Calculations on MoP in Pnma with r2SCAN meta-GGA yield a mean Bader basin volume (Mo) of 13.4 Å³ and a mean Bader basin volume (P) of 15.7 Å³.